DFT results

Task: estimate the r²SCAN result for Cs4AuCuAs2 (C2/m).
Answer: unit-cell edge length a 7.792 Å, unit-cell parameter b 11.21 Å and lattice parameter c 6.587 Å